r2SCAN+rVV10 shifted to the HSE06 gap gives C₄H₄N₂ [Pna2₁] a na(589 nm) of 1.83, a real part of the refractive index for E ∥ b at 589 nm of 1.85 and a n (E ∥ c, λ = 589 nm) of 1.54.
r2SCAN shifted to the HSE06 gap gives Ca4AsNSe [I4mm] an ordinary refractive index at 589 nm of 2.87 and a n (E ∥ c, λ = 589 nm) of 2.65.
r2SCAN shifted to the HSE06 gap gives CaGdAgF₆ [P6̄] an ordinary refractive index at 589 nm of 1.62 and a n (E ∥ c, λ = 589 nm) of 1.64.
r2SCAN+rVV10 shifted to the HSE06 gap predicts that C₂₀H₁₈Cr [P2₁/c] has a n (λ = 589 nm, E at 36° to c) of 1.82, a real part of the refractive index for E ∥ b at 589 nm of 1.86 and a refractive index n at 45° from [100] (λ = 589 nm) of 2.29.